DFT results

Sr2PtO4 (space group Cmmm); DFT (LDA); calculated minimum direct band gap 1.020 eV